Calculated properties

the strontium tin sulfide Sr4SnS5 (R-3m) was studied in DFT (PBEsol), where its C13 equals 39.34 GPa, its C33 equals 87.40 GPa, its C44 equals 44.12 GPa, its ν (Hill average) equals 0.248, its longitudinal wave speed c_L in a polycrystal equals 4.976 km/s and its shear sound speed (polycrystalline) equals 2.879 km/s.

Mg2Al2S2Se3 (P-3m1) was studied in rVV10, where its C13 equals 16.58 GPa, its C33 equals 61.82 GPa, its C44 equals 12.76 GPa and its ν (Hill average) equals 0.277.

Within r2SCAN meta-GGA, the cadmium magnesium selenide Cd2Mg5Se7 (R3m) is found to have a C13 of 33.48 GPa, a C33 of 82.93 GPa, a C44 of 14.62 GPa, a ν (Hill average) of 0.348, a longitudinal wave speed c_L in a polycrystal of 4.285 km/s and a shear sound speed (polycrystalline) of 2.067 km/s.

Within r2SCAN meta-GGA, NaICl6 (R-3) is found to have a C13 of 8.77 GPa, a C33 of 24.95 GPa, a C44 of 7.93 GPa, a ν (Hill average) of 0.275, a longitudinal wave speed c_L in a polycrystal of 2.856 km/s and a shear sound speed (polycrystalline) of 1.591 km/s.

Within DFT (PBEsol), Cd5HgSSe5 (R3) is found to have a C13 of 38.30 GPa, a C33 of 84.03 GPa, a C44 of 12.99 GPa, a ν (Hill average) of 0.370, a longitudinal wave speed c_L in a polycrystal of 3.499 km/s and a shear sound speed (polycrystalline) of 1.591 km/s.

Within DFT-LDA, CsSrP (P4/nmm) is found to have a C13 of 17.18 GPa, a C33 of 41.73 GPa, a C44 of 5.01 GPa, a ν (Hill average) of 0.321, a longitudinal wave speed c_L in a polycrystal of 3.078 km/s and a shear sound speed (polycrystalline) of 1.580 km/s.

BaGaPO (P3m1) was studied in DFT (PBEsol), where its C13 equals 44.52 GPa, its C33 equals 93.46 GPa, its C44 equals 32.90 GPa, its ν (Hill average) equals 0.297, its longitudinal wave speed c_L in a polycrystal equals 4.668 km/s and its shear sound speed (polycrystalline) equals 2.507 km/s.

intermetallic BaSr2Bi2 (P-3m1) was studied in DFT (PBEsol), where its C13 equals 22.14 GPa, its C33 equals 23.70 GPa, its C44 equals 19.01 GPa, its ν (Hill average) equals 0.290, its longitudinal wave speed c_L in a polycrystal equals 2.700 km/s and its shear sound speed (polycrystalline) equals 1.468 km/s.

Within DFT-LDA, intermetallic TaRh2Al (P4/mmm) is found to have a C13 of 182.3 GPa, a C33 of 373.3 GPa, a C44 of 139.6 GPa, a ν (Hill average) of 0.292, a longitudinal wave speed c_L in a polycrystal of 5.762 km/s and a shear sound speed (polycrystalline) of 3.125 km/s.

Within r2SCAN meta-GGA, BeCdGe2P4 (I-4) is found to have a C13 of 58.12 GPa, a C33 of 132.9 GPa, a C44 of 65.30 GPa, a ν (Hill average) of 0.240, a longitudinal wave speed c_L in a polycrystal of 6.079 km/s and a shear sound speed (polycrystalline) of 3.557 km/s.

Within DFT (PBEsol), the magnesium cadmium zinc selenide Mg3Cd2ZnSe6 (P3m1) is found to have a C13 of 36.29 GPa, a C33 of 82.52 GPa, a C44 of 13.80 GPa, a ν (Hill average) of 0.359, a longitudinal wave speed c_L in a polycrystal of 4.032 km/s and a shear sound speed (polycrystalline) of 1.893 km/s.

the magnesium cadmium mercury telluride Mg2Cd3HgTe6 (P3m1) was studied in DFT (PBEsol), where its C13 equals 26.79 GPa, its C33 equals 62.79 GPa, its C44 equals 11.31 GPa, its ν (Hill average) equals 0.350, its longitudinal wave speed c_L in a polycrystal equals 3.220 km/s and its shear sound speed (polycrystalline) equals 1.547 km/s.